Computed values

formula, symmetry, system, theory, remark, net spin moment of the cell [μB], largest spin moment on one atom [μB]
LaCrS₃, Pnma, "Sb on the S site (next to 2 Cr), substitution level 1/24", WC, "doubtful: the moment doesn't fit the electron count, so bands are partly filled on this k-mesh", 24.75, 3.078